[ωB97M-V/SMD//B3LYP-D4] second activated complex formed as H3PO4 splits the tin–oxygen bond of Sn(OH)3-OSn(OH)3 (a cluster mimicking SnO2) in aqueous solution, 1 further explicit water, etchant at 1 mol/L, a path on which the metal first binds the new group; at this point: H transfer: Sn-O Wiberg bond order (bond to the leaving group) = 0.55, intrinsic atomic orbital charge on the central Sn = 2.00 e, intrinsic atomic orbital charge on the leaving O = -0.92 e